Simulation summary

Calculations on bismuth zinc titanate (P1) with r2SCAN+D4 yield a density of 6.97 g/cm³. With r2SCAN, we obtain for N2NiTa (R-3m) a density of 9.06 g/cm³, an energy above competing phases of 268 meV/atom and a states at Fermi level of 0.75 per eV per atom. With r2SCAN, we obtain for KN12Ni2SrTi8 (C2/m) a density of 4.96 g/cm³, an energy above competing phases of 112 meV/atom, a cohesive energy of 5.80 eV/atom and a states at Fermi level of 0.19 per eV per atom. Calculations on ordered Ba1.5Sr0.5YSbO6 (R3) with HSE06 yield a density of 6.30 g/cm³ and an energy above competing phases of 9 meV/atom.